## θ-tantalum mononitride
r2SCAN+rVV10 results
density of states at the Fermi level: 0.027 states/eV per atom